Computed values

AlBa$_{2}$Mg$_{3}$ in R$\bar{3}$m, rhombohedral, Mg$_{i}$[0], supercell of 24 atoms / MS1 / average DOS within approximately ±0.4 eV of the Fermi level: 0.663 states/eV per atom
C$_{4}$MoTi$_{2}$W in R3m, rhombohedral / r2SCAN / computed band gap: 0.0 eV